First-principles data

Compound, Symmetry, Method, Remark, Result
Ce₂Ti₂O₇, Fd-3m, r2SCAN+U shifted to the HSE06 gap, -, direct absorption at 589 nm 0.00 per μm; efficiency of an ideal solar cell 0.5 μm thick by direct absorption 12.2 %
HfAu, P4/nmm, r2SCAN meta-GGA, -, states at the Fermi level 0.47 per eV per atom
Sr₃Cu₃(PO₄)₄, P2₁/c, r2SCAN meta-GGA, -, effective density of valence states at 300 K 3.7e+20 per cm³; distance to the next valence band of its spin 0.00 eV; distance to the valence top of the other spin 0.38 eV
SrPt₂Sn₂, P4/nmm, r2SCAN meta-GGA, -, nearest neighbours (Pt–Sn) 2.66 Å; nearest neighbours (Sr–Pt) 3.49 Å
Na₁₆Ba₆N, Im-3m, r2SCAN meta-GGA, "metallic, and in good metals electrons carry most of the heat", bulk over shear modulus 1.91; longitudinal sound speed 2.75 km/s; transverse sound speed 1.53 km/s; mean sound speed 1.70 km/s; Debye temperature 146 K; minimum lattice thermal conductivity 0.27 W/(m K)
C₉H₂₁Bi, Pc, r2SCAN+rVV10, -, distance to the next valence band 0.00 eV
CaPdAg₃, P2₁/m, r2SCAN meta-GGA, -, absorption of a small sphere in water (400 to 700 nm) 35 μm²/μm³; absorption of a small sphere in water (700 to 1350 nm) 4.3 μm²/μm³
Sr₃Ca₂(PO₄)₃F, P1, r2SCAN meta-GGA, -, elastic constant (C45) -0.7 GPa; elastic constant (C46) 0.0 GPa; elastic constant (C56) 1.2 GPa
HfRuIrGa, F-43m, r2SCAN meta-GGA, -, formation energy -0.8 eV per atom
ScCuP₂, P4/nmm, r2SCAN meta-GGA, -, wavelength (dip in reflectance) 550 nm; reflectance (dip in reflectance) 45 %
Nb₆Rh₅Ir, Immm, r2SCAN meta-GGA, -, interband ε2 (3 eV) 21; interband ε2 (5 eV) 15
La2CoGeO6, R-3, r2SCAN+U, -, formation energy -2.8 eV per atom
C₁₈H₁₈N₂O₈, P-1, r2SCAN+rVV10, -, electron mass (at 19° from [1−10]) 0.89 m_e; electron mass (at 5° from [110]) 2.6 m_e
Ti₃Pd₁₂Zn, P4/mmm, r2SCAN meta-GGA, -, "electrons per atom (filled shells, Ti 3d) 2.6; band centre from the Fermi level (filled shells, Ti 3d) -2.54 eV; electrons per atom (filled shells, Pd 4d) 9.3; band centre from the Fermi level (filled shells, Pd 4d) -3.01 eV; electrons per atom (filled shells, Zn 3d) 10; band centre from the Fermi level (filled shells, Zn 3d) -6.87 eV"
Rh7Pt, Fm-3m, r2SCAN meta-GGA, -, calculated band gap with spin-orbit coupling 0.00 eV
ReCl₃, R-3m, HSE06 hybrid DFT, -, calculated band gap 1.5 eV
Sr₂Sn, Pnma, r2SCAN meta-GGA, -, nearest neighbours (Sr–Sn) 3.33 Å
Ta₆Nb₅Sb, Immm, r2SCAN meta-GGA, -, permittivity at 633 nm (ε1) -3.2; permittivity at 633 nm (ε2) 18
BaSrMgAsP, Cmc21, r2SCAN+rVV10 shifted to the HSE06 gap, -, calculated onset above band gap 0.24 eV; onset of direct absorption at 10 per μm 2.53 eV; direct absorption at 589 nm 2.3 per μm; efficiency of an ideal solar cell 0.5 μm thick by direct absorption 21.7 %
Ca3Pt2Au, Cmmm, r2SCAN meta-GGA, -, width of hyperbolic range 0.00 eV; mean interband ε2 from 800 to 2500 nm 24
Sc6Co2Zn, Immm, r2SCAN meta-GGA, -, mean Bader charge (Sc) 1.16 e; mean Bader charge (Co) -2.33 e; mean Bader charge (Zn) -2.27 e
PdGeTe₄, P2/m, r2SCAN+rVV10, -, absorption of a small sphere in water (400 to 700 nm) 13 μm²/μm³; absorption of a small sphere in water (700 to 1350 nm) 2.1 μm²/μm³
K₃YPu₂Se₆, C2/m, r2SCAN+rVV10, -, electron density of states mass 20 m_e; effective density of conduction states at 300 K 2.2e+21 per cm³; distance to the next conduction band of its spin 0.00 eV; hole density of states mass 18 m_e; effective density of valence states at 300 K 1.9e+21 per cm³; distance to the next valence band of its spin 0.00 eV
Y₄Ni₃Pt, Pm, r2SCAN meta-GGA, -, elastic constant (C46) 1.2 GPa
Ca4GaAl3, Pmm2, r2SCAN meta-GGA, -, "electrons per atom (filled shells, Ga 4s) 1.4; band centre from the Fermi level (filled shells, Ga 4s) -6.06 eV; electrons per atom (filled shells, Ga 4p) 2.9; band centre from the Fermi level (filled shells, Ga 4p) -1.72 eV; electrons per atom (filled shells, Al 3p) 2.9; band centre from the Fermi level (filled shells, Al 3p) -1.71 eV"
Ag₂Te, P42₁2, r2SCAN+rVV10, -, reflectance (450 nm) 50 %; reflectance (550 nm) 42 %; reflectance (633 nm) 38 %; reflectance (650 nm) 37 %
YAgTe₂, R-3m, r2SCAN+rVV10 shifted to the HSE06 gap, -, calculated onset above band gap 1.01 eV; onset of direct absorption at 10 per μm 2.81 eV; direct absorption at 589 nm 0.024 per μm; efficiency of an ideal solar cell 0.5 μm thick by direct absorption 5.3 %
RbAg₂SbS₄, P3₂21, r2SCAN+rVV10, -, elastic constant (C11) 56.7 GPa; elastic constant (C12) 30.5 GPa; elastic constant (C13) 27.3 GPa; elastic constant (C33) 54.1 GPa; elastic constant (C44) 15.3 GPa; elastic constant (C14) -0.6 GPa
Rb₂TiTeSe₂, C2/m, r2SCAN+rVV10, -, volume 36 Å³ per atom
TlSrSBr, R3m, r2SCAN with spin–orbit coupling, -, valence spin splitting 0.00 meV; valence spin splitting coefficient α 0.07 eV Å; conduction spin splitting 250 meV; conduction spin splitting coefficient α 0.69 eV Å
Ca4MgZn, F-43m, r2SCAN meta-GGA, "metallic, and in good metals electrons carry most of the heat", bulk over shear modulus 2.00; longitudinal sound speed 4.45 km/s; transverse sound speed 2.44 km/s; mean sound speed 2.72 km/s; Debye temperature 251 K; minimum lattice thermal conductivity 0.50 W/(m K)
SrIr2GaSn, P4/nmm, r2SCAN meta-GGA, "metallic, and in good metals electrons carry most of the heat", bulk over shear modulus 3.75; longitudinal sound speed 3.91 km/s; transverse sound speed 1.73 km/s; mean sound speed 1.96 km/s; Debye temperature 212 K; minimum lattice thermal conductivity 0.54 W/(m K)